First-principles data

zinc-blende aluminium arsenide (F-43m), Sn(Al); DD-RSH-CAM (remark: a lower state may be missing; a charge may not be stable; a further charge may be stable; this method missed its lab check); lowest charge state that is stable: -1 e
HfZrO4 (P-1), Er on Zr's site, an ordered alloy; r²SCAN with HSE06 band edges + a polaron self-interaction correction (remark: a charge may not be stable; the host's gap may be too narrow; the carriers probably lie mostly on the host's atoms; this method missed its lab check; 4f levels left out); (1+/0) donor level above the valence band: 0.65 eV; (1+/0) donor level below the conduction band: 4.72 eV; (0/1-) acceptor level above the valence band: 0.80 eV; (0/1-) acceptor level below the conduction band: 4.58 eV
gaseous BBr, name: boron monobromide; r²SCAN-D4//ωB97X-D3(BJ) (remark: this method's mean absolute error is over its lab check's limit); VIE: 9.54 eV
bare W(110), reaction Hf(MeCp)2Me(OMe) → Hf(MeCp)2(OMe)* + Me* (Hf(MeCp)2Me(OMe) = methoxo(methyl)bis(methylcyclopentadienyl)hafnium) at a full inhibitor layer of bis(dimethylamino)dimethylsilane (bound by SiMe2(NMe2)2 → SiC4H12N* + C2H6N*; 1.3 per nm²), 1.48 nm² cell, gas at 10 Pa; transition-state theory on rev-vdW-DF2//r²SCAN+rVV10 (remark: not checked against measurements; a product has no bond to the surface, and might desorb; an unconfirmed saddle; the inhibitors move aside, over an unknown barrier; the product can fall back, so it assumes a further step that takes 1 s; with estimated vibrations); log10(net TOF / s⁻¹) at 150 °C, without competing reactions: -24.8; log10(net TOF / s⁻¹) at 250 °C, without competing reactions: -23.4; log10(net TOF / s⁻¹) at 350 °C, without competing reactions: -22.4
amorphous InGaZnO4 with 6.9 OH per nm², etch step *Ga + *OH + HCl(g) + H2O(g) → *Ga-Cl + H2O(g) + H2O(g) (HCl turning OH into H2O, with H2O as the proton's relay, with its Cl going to Ga), 1.16 nm² cell; RPBE//r²SCAN+rVV10 (remark: not checked against measurements; one patch of a glass that a learned potential made; the surface is metastable, as it has a lower form); E_coads of both molecules before reaction (negative if bound): -0.29 eV; energy change of reaction, separated reactants to products after desorption: -0.82 eV; overall reaction energy at the most favorable site found, separated reactants to separated products: -0.73 eV; reaction energy from the separated reactants to the adsorbed products, before desorption: -0.77 eV; energy to desorb both gaseous products: -0.05 eV
tetragonal P42/nmc ZrO2 co-doped with La on 12.5% of cation sites and F on 6.25% of anion sites, 0 GPa, Zr28La4O60F4 quasirandom supercell, single configuration; HSE06 (remark: not checked against measurements; the tetragonal cell is distorted, and is tetragonal only on average); shortest cell edge in the pseudocubic setting: 5.176 Å; intermediate edge length of the pseudocubic cell: 5.176 Å; max(apc, bpc, cpc): 5.261 Å
clean (110) facet of Mo, reaction [C8H17S]* + Mo(CO)6 → [C8H17S]Mo(CO)5* + CO at a full inhibitor layer of 1-octanethiol (bound by OctSH → C8H17S* + ½ H2; 5.9 per nm²), less one molecule per cell,, surface cell area 1.54 nm²; optB88-vdW//r²SCAN+rVV10 (remark: not checked against measurements; a structure isn't fully relaxed; from a constrained structure, not a true saddle; the reference layer relaxed to a lower form); ETS relative to the separated reactants: 2.85 eV; activation barrier from the adsorbed state: 3.33 eV
fluorinated beta-Ga2O3(010), 11.6 F/nm², reaction Ga* + 3 F* + Hhfac(g) → Ga vacancy + GaF2(hfac)(g) + HF(g) at a top Ga atom (originally bonded to 3 F and 2 O), 1.37 nm² supercell; rev-vdW-DF2//r²SCAN+rVV10 (remark: r2SCAN+rVV10 missed its lab check on which materials etch; the surface is metastable, as it has a lower form); overall reaction energy per removed atom: 3.30 eV
HfO2 (hafnium(IV) oxide) (P2_1/c), cleavage along the (001) plane, monoclinic baddeleyite phase, a < b < c, β = 100°, cleaved between atomic layers 0.21 Å apart, both surfaces O-terminated; r2SCAN; decohesion stress at 0.15 Å opening without atomic relaxation: 23.0 GPa; decohesion stress at 0.3 Å opening without atomic relaxation: 34.3 GPa; decohesion stress at 0.45 Å opening without atomic relaxation: 38.1 GPa; decohesion stress at 0.49 Å opening without atomic relaxation: 38.2 GPa; decohesion stress at 0.6 Å opening without atomic relaxation: 37.3 GPa; decohesion stress at 0.8 Å opening without atomic relaxation: 32.7 GPa
amorphous InGaZnO_x (In/Ga/Zn molar ratio 1/3/2), Ga atom (bonded to 4 O; 3.89 Å from the defect) at an O vacancy (charge +2; the missing O was bonded to 2 Ga and 1 Zn; nearest metals Ga at 2.3 Å, Zn at 2.7 Å, Ga at 3.2 Å, Ga at 3.4 Å and Zn at 3.5 Å); r2SCAN (remark: not checked against measurements; a learned potential made the glass; without the cell's charged background, about 0.2 eV higher per unit of positive charge; with the core hole its sign may differ); initial-state gallium 1s core-electron binding energy minus its mean value in the film without defects: 0.14 eV; initial-state chemical shift of the Ga 1s XPS binding energy from the same atom's defect-free value: 0.13 eV
clean (0001) facet of Ru, reaction Hhfac → hfac* + H* (by O-H scission; Hhfac = hexafluoroacetylacetone (enol)), surface cell area 1.01 nm²; RPBE//r²SCAN+rVV10 (remark: r2SCAN+rVV10 missed its lab check on barriers); activation barrier from the adsorbed state: 0.80 eV; ETS relative to the separated reactants: 0.80 eV
amorphous oxide of In and Zn in the atomic ratio 1:3, O atom (bonded to 2 In and 2 Zn; 3.64 Å from the defect) at interstitial H (charge -1; as H on metal; nearest metals Zn at 1.7 Å, Zn at 1.8 Å, Zn at 2.5 Å, Zn at 2.6 Å and Zn at 3.0 Å); r2SCAN (remark: such values missed their lab check; a learned potential made the glass; usually not the lowest form at this charge; includes a lasting rearrangement of the glass; the sign means little, as η is near 1); ¹⁷O NMR quadrupolar coupling parameter C_Q: -2.87 MHz; η (EFG): 0.94
rutile polymorph of TiO2, fully strained epitaxial (100) film on MoO2, C2 phase; r²SCAN+rVV10 (remark: not checked against measurements); strain-induced energy change ΔE from the zero-stress state: 168.2 meV per formula unit; ⟨σ∥⟩ (tension positive): -9.9 GPa; in-plane film strain due to the basal lattice mismatch (positive if tensile): 5.76 %; strain applied to the film plane via the c lattice parameter (tension positive): -5.76 %
rocksalt-structured AlN with 16.7% of its cation sites taken by Zn and 8.33% by Ta, 0 GPa, Al36Zn8Ta4N48 quasirandom supercell, single configuration; HSE06 on r²SCAN+rVV10 geometries (remark: not checked against measurements); valence-band-edge shift from the wurtzite phase, referenced to the anions: 0.11 eV; E_CBM − E_CBM(wurtzite), aligned at the anions: -0.58 eV
SiHI2(ads) → SiI2(ads) + H(ads) on Ni-terminated δ-Ni2Si(100) (axes b < a < c); harmonic transition-state theory on r²SCAN+rVV10//rev-vdW-DF2 (remark: the same calculation in rev-vdW-DF2 missed its lab check on barriers; a bond is so stretched that an adsorbate may be little more than its pieces); log₁₀(k_−1/s⁻¹), reverse step, per site with θ = 1 for each reacting adsorbate, T = 300 °C: 10.0
4H-carborundum (P6_3mc), Cl(C)-Vac(Si) associate, 4H, charge state +2, S = 3/2, hexagonal Si and quasi-cubic C sites, approximately Cs symmetry; DD-PBE0 on HSE06 geometries (remark: such values missed their lab check; a state with opposed spins is lower; the ground state is unsure; not corrected for spin contamination; values under 150 MHz may be the supercell's); DSS: 1262 MHz; spin-spin ZFS parameter abs(ESS): 8 MHz
R3m-phase InGaZnO4 doped on the Zn site at W/(W + Zn) = 11.1 at.% (1.4×10²¹ W atoms/cm³), crystal with separate Ga and Zn layers, neutral dopants in a periodic supercell, undoped r2SCAN lattice parameters, Cs site symmetry, without SOC; TASK on r²SCAN geometries (remark: not checked against measurements); magnetic moment per impurity atom: 2.11 μB; local magnetic moment of W: 1.64 μB; contribution of W's neighbours to the magnetic moment: 0.02 μB
TaC (tantalum(IV) carbide) (Fm-3m), randomly distributed Ta vacancies, defect-to-lattice-site ratio 5.8:100, corresponding to 12% of the tantalum positions; LDA on PBEsol geometries (remark: some light atoms bonded to each other); DOS at EF: 0.27 states/(eV atom)
amorphous InGaZnO_x (In/Ga/Zn molar ratio 3/1/2), O atom (bonded to 1 Ga and 3 Zn at 1.85 to 2.11 Å), defect-free quenched configuration #6; r2SCAN (remark: such values missed their lab check; a learned potential made the glass); ¹⁷O NMR quadrupolar coupling parameter C_Q: -3.28 MHz; η (EFG): 0.76
fluorite-type CoSi2 (Fm-3m), Al on Co's site next to a vacancy of Co, in the lowest form on its migration path; r2SCAN (remark: a rival form or path lies close; not checked against measurements); lowest principal elastic dipole moment (positive sign: defect expands the lattice): 4.0 eV; second-largest principal component of the elastic dipole tensor (positive if the defect expands the lattice): 8.2 eV; elastic dipole tensor, max. principal value (> 0 for expansion): 8.7 eV
gas-phase reaction ReO3F → ReO3 + F; PBE0-D3(BJ); BDE_298: 515.4 kJ/mol; entropy of reaction, ΔS_rxn (T = 298 K, P = 1 bar): 147 J/(mol K)
amorphous InGaZnO_x (In/Ga/Zn molar ratio 10/1/1), O atom (of a hydroxyl; neighbours In at 2.16 Å (which has 6 O), In at 2.16 Å (6 O), Zn at 2.39 Å (5 O); H at 0.985 Å; 0.98 Å from the defect) at interstitial H (charge +1; as a hydroxyl; nearest metals Zn at 2.2 Å, In at 2.5 Å, In at 2.6 Å, In at 2.7 Å and In at 2.9 Å), broadened by 1 eV, energy scale aligned to the experimental peak of ZnO; r²SCAN with half a core hole (remark: such values missed their lab check; a learned potential made the glass); X-ray absorption onset E_onset at the O K edge (0.25 Mb criterion): 533.25 eV; O K-edge XAS centroid (528–548 eV): 539.88 eV; oxygen K-edge absorption peak energy (1st of 2 peaks): 538.2 eV; O K-edge NEXAFS peak energy (2nd peak out of 2): 540.2 eV
alpha-cristobalite SiO2 (101) surface, single silanol coverage 4.9 /nm², reaction O-Zr(NMe2)3* + H → O-Zr(NMe2)2* + HNMe2 (ligand's removal by a hydrogen atom; following O-H* + Zr(NMe2)4 → O-Zr(NMe2)3* + HNMe2; the grafted Zr is bonded to one O and one OH of the surface), 1.63 nm² supercell; ωB97M-V//r²SCAN+rVV10 (remark: not checked against measurements; other bonds change too); energy change on going from the separated reactants to the separated products: -1.21 eV; reaction energy from separated reactants to adsorbed products, before desorption: -1.84 eV; desorption energy of the gaseous product: 0.63 eV
β-Si3N4 (P63/m), O on N's site next to a vacancy of N, charge -1, Cs symmetry; r2SCAN; mean O–Si distance (defect O to 2 Si neighbours): 1.648 Å; net integrated spin magnetization: 1 μB
the gas-phase protolysis WCl6 + CH3CH(CH3)OH → W(CH3CH(CH3)O)Cl5 + HCl; transition-state theory with Eckart tunneling on ωB97M-V//ωB97X-D3(BJ) (ωB97X-V for some structures) (remark: this method missed its lab check on rates); base-10 logarithm of the high-pressure-limit probability of reaction per collision at 100 °C: -13.3; base-10 logarithm of the high-pressure-limit probability of reaction per collision at 200 °C: -11.7; base-10 logarithm of the high-pressure-limit probability of reaction per collision at 300 °C: -10.6; base-10 logarithm of the high-pressure-limit probability of reaction per collision at 400 °C: -9.8
gaseous SiMe2(OiPr), name: isopropoxodimethylsilicon; ωB97M-V//ωB97X-D3(BJ) (remark: not checked against measurements); VIE: 6.93 eV; AIE: 5.68 eV; vertical electron affinity: 0.36 eV; EA_ad: 1.07 eV; anion vertical detachment energy: 1.68 eV
uncovered (111) face of copper, Cl atom (bonded to Mo, and to 2 Cu of the surface; one of 2 alike) of intact adsorbed MoOCl4, coverage 1.14 × 10¹⁴ cm⁻²; PBEsol ΔSCF on r²SCAN+rVV10 geometries (remark: not checked against measurements; at best metastable, as a reacted form is lower); Cl 2p3/2 binding energy shift relative to Cl bonded to Mo in gas-phase MoOCl4 (work function of the adsorbate-free surface added): -2.01 eV
the aqueous cleavage of the Al-O bond of Al(OH)F(H2O)-OAl(OH)2(H2O) (a cluster model of Al2O3) by HF2⁻, 3 further explicit waters, etchant at 1 mol/L, a path on which the metal first binds the new group; PBE0-D3(BJ)/SMD//B3LYP-D4 (remark: this method missed its lab check; the change with temperature is unreliable; the metal has fewer neighbors than in many solids, so may react far more easily than its film; the metal may hold too few waters; ωB97M-V's barriers on metals are below measured ones; forms with a further bridge, which can be much lower, were left out); log₁₀(k_TST/s⁻¹) per bond (80 °C, [etchant] = 1 M): 7.5
gaseous Mo(NtBu)F⁻, anion of: (tert-butylimido)fluoromolybdenum; ωB97M-V//ωB97X-D3(BJ); spin multiplicity of the ground state: 3
MoOCl adsorbed on the (110) facet of tetragonal-phase MoSi2 terminated by molybdenum and silicon; detailed balance with unit sticking on optB88-vdW//rev-vdW-DF2 (remark: the same calculation in rev-vdW-DF2 missed its lab check on binding energies); log10 of the desorption rate constant in s⁻¹ at 200 °C: -37.5; log10 of the desorption rate constant in s⁻¹ at 300 °C: -27.7; log10 of the desorption rate constant in s⁻¹ at 400 °C: -20.9
amorphous InGaZnO_x (In/Ga/Zn molar ratio 4/1/1), O atom (bonded to 3 In and 1 Ga; 3.38 Å from the defect) at an O vacancy holding two H (charge 0; as two H on metals; the missing O was bonded to 3 In and 1 Zn; nearest metals In at 2.1 Å, In at 2.1 Å, In at 2.1 Å, In at 3.3 Å and In at 3.8 Å); r2SCAN (remark: not checked against measurements; a learned potential made the glass; includes a lasting rearrangement of the glass; with the core hole its sign may differ); initial-state oxygen 1s core-electron binding energy minus its mean value in the film without defects: -0.12 eV; initial-state chemical shift of the O 1s XPS binding energy from the same atom's defect-free value: -0.05 eV
clean TiN(100), reaction MoCl5 → MoCl4* + Cl* at a full inhibitor layer of benzotriazole (bound by benzotriazole → C6H4N3* + ½ H2; 5.0 per nm²), surface cell area 1.78 nm²; optB88-vdW//r²SCAN+rVV10 (remark: not checked against measurements; from a constrained structure, not a true saddle; its electronic state is in doubt; the adsorbed precursor is ionized, so this holds only at about one per cell); activation barrier from the adsorbed state: 4.87 eV